Computed values

r2SCAN+rVV10 predicts that CoTi2Te5 (P-3m1) has a maximum local magnetic moment of 1.93 μ_B, a saturation magnetisation μ_0M_s of 0.01 T, an absolute DOS spin polarization at E$_{F}$ of 16 % and an E(lowest non-FM order) − E(FM) of -24 meV per magnetic atom.
r2SCAN+U predicts that Cl6 Cu2 Ni1 (C2/m, monoclinic) has a maximum local magnetic moment of 1.66 μ_B, a saturation magnetisation μ_0M_s of 0.00 T and an E(lowest non-FM order) − E(FM) of -20 meV per magnetic atom.
r2SCAN+U+rVV10 gives CrSnSeO4 (P1) a maximum local magnetic moment of 2.40 μ_B, a saturation magnetisation μ_0M_s of 0.00 T and an E(lowest non-FM order) − E(FM) of -57 meV per magnetic atom.
r²SCAN gives Ge1 In1 O6 Ru1 (P-31c, trigonal) a maximum local magnetic moment of 1.51 μ_B, a saturation magnetisation μ_0M_s of 0.00 T and an E(lowest non-FM order) − E(FM) of -51 meV per magnetic atom.